Calculated properties

| Formula | Space group | Functional | Formation enthalpy [eV atom⁻¹] |
|---|---|---|---|
| Ba2MoN2 | P-1 | r2SCAN meta-GGA | -0.75 |
| TiPtF₄ | P2₁/c | r2SCAN+U | -2.89 |
| Ti2TaO2N3 | Cmcm | r2SCANh | -2.22 |
| Mo₂Y₅O₁₂ | C2/m | r2SCAN+rVV10 | -3.40 |